Simulation summary

Calculations on Ga at the Co position (site 1 of 2) in monoclinic Co3Se4O10Cl2 in No. 12 (1/6 substitution) with DFT (r2SCAN) yield a total spin magnetic moment of the cell of 14 Bohr magnetons and a highest spin moment of any atom of 2.586 Bohr magnetons.